Computed values

cubic BAs [F-43m], Ge on B's site, net spin 0 μB at charge +1 and 1 μB at charge 0 by DD-r²SCAN + one-dimensional multiphonon theory with HSE06 coupling (remark: other routes probably dominate; such values missed their lab check badly, and real capture can be far faster) -> direct multiphonon capture cross-section at 300 K (electron capture at charge +1) 2.2e-14 cm²
wurtzite aluminium nitride, Ca$_{\mathrm{Al}}$-V$_{\mathrm{N}}$, spin-polarized, total moment 1 μB at charge state +1 and 0 μB at charge state 0 by r²SCAN + one-dimensional multiphonon theory with HSE06 coupling (remark: from an extrapolated curve; such values missed their lab check badly, and real capture can be far faster) -> direct multiphonon capture cross-section at 300 K (hole capture at charge 0) 3.5e-15 cm²